- CaIn5Bi2 [Pbam]: r2SCAN+rVV10 ΔE_f -0.20 eV/atom
- Ca2ScSbO6 [P21/c]: r2SCAN ΔE_f -2.97 eV/atom
- Ru2Zn6Ga [C2/m, No. 12]: r2SCAN ΔE_f -0.13 eV/atom
- CsTlGeTe5 [I4/mcm, No. 140]: r2SCAN+rVV10 ΔE_f -0.44 eV/atom
- Zr2AlSb3 [P-4m2, No. 115]: r2SCAN ΔE_f -0.65 eV/atom
- Pd3V2S8 [Pbam]: r2SCAN ΔE_f -0.67 eV/atom
- Li2AgPS4 [Pmn2_1, No. 31]: r2SCAN ΔE_f -0.82 eV/atom
- CaCuIn [P-62m]: r2SCAN ΔE_f -0.33 eV/atom
- Ba2Pd3P [Pmm2, No. 25]: r2SCAN ΔE_f -0.78 eV/atom
- Ca4ReN5 [I4]: r2SCAN ΔE_f -1.04 eV/atom
- Zr6RhBi2 [P-62m, No. 189]: r2SCAN ΔE_f -0.52 eV/atom
- ZrRhPdCu [F-43m, No. 216]: r2SCAN ΔE_f -0.57 eV/atom